Computed values

formula & space group & system & theory & vacuum work function [eV] \\
\hline
Ag$_{3}$AlZn$_{3}$ & #176 & (0001) face, slab thickness = 11.1 Å & BEEF-vdW & 4.69 \\